Calculated properties

Compound	Case	Functional	Remark	Result
C2H5 adsorbed on hydroxylated α-Al2O3(0001), with 15.3 bridging OH per nm²	coverage 0.73 per nm², intact	r²SCAN+rVV10	-	shortest nonbonded distance from adsorbate C to surface H 2.35 Å; largest change in C-H bond length on adsorption 0.004 Å; largest change in C-C bond length on adsorption 0.002 Å
HfCp2Me2 adsorbed on α-cristobalite SiO2(101) with 4.9 single silanols per nm²	molecularly adsorbed at 0.61 per nm²	r²SCAN+rVV10	-	shortest nonbonded distance from adsorbate C to surface H 2.40 Å; largest change in Hf-C bond length on adsorption -0.033 Å; largest change in C-C bond length on adsorption 0.011 Å
CO adsorbed on H-terminated Si(111), with one H on each top Si atom	molecularly adsorbed at 0.87 per nm²	r²SCAN+rVV10	-	shortest nonbonded distance from adsorbate C to surface H 2.95 Å; largest change in C-O bond length on adsorption 0.000 Å
CO/OH:4H-SiC(0001), with each top-layer Si bonded to a single OH	molecularly adsorbed at 1.02 per nm²	r²SCAN+rVV10	an idealized termination	shortest nonbonded distance from adsorbate C to surface H 2.51 Å; largest change in C-O bond length on adsorption 0.000 Å